Calculated properties

| Crystal | Functional | Remark | Result |
|---|---|---|---|
| β-AlGaO3/β-Ga2O3 interface on a (001) β-Al0.75Ga1.25O3 substrate | a dielectric-dependent hybrid + SOC | - | conduction band offset ΔE_c (positive if lower in β-AlGaO3) -0.967 eV; calculated E_g(β-AlGaO3) 6.28 eV; calculated E_g(β-Ga2O3) 5.21 eV |
| Sb contact on Ge(111) | r²SCAN | - | interfacial energy γ 0.353 J m⁻² |
| Ta(110)/1L ZrNCl junction | r2SCAN+rVV10 | - | unrelaxed separation energy per unit area 0.574 J m⁻²; out-of-plane spacing between the 2D layer and the electrode 2.80 Å; WF of the contact 5.01 eV; vacuum level with the sheet relative to that without it -0.404 eV |
| WTeSe/ZrS2 vdW heterojunction | r2SCAN+rVV10 with HSE06 band edges | this method failed a lab check: barrier for holes | valence band offset ΔE_v (positive if lower in WTeSe) -1.49 eV |
| ScGe2(010) [Cmcm]/Zn2SnO4(001) [Imma] [spinel (100)] interface | r2SCAN+rVV10 with HSE06 band edges | this method failed a lab check: a barrier's change between two metals on one substrate | barrier height Φ_Bn -0.170 eV; barrier height Φ_Bp 2.99 eV |
| Mg(OH)2 on GeS | HSE06 with r2SCAN's spin-orbit shift | - | calculated E_g(GeS) 2.38 eV; calculated E_g(Mg(OH)2) 4.69 eV |
| Fm-3m Ag(110) on P21/c As2Se3(010) | r2SCAN+rVV10 | - | minimum interfacial distance 2.61 Å; interface dipole Δ -0.320 eV |
| Pd2Si(11-21) [P-62m]/Ga2O3(01-12) [R-3c] interface | r2SCAN+rVV10 with HSE06 band edges | this method failed a lab check: a barrier's change between two metals on one substrate | barrier height Φ_Bn 1.05 eV; barrier height Φ_Bp 3.59 eV |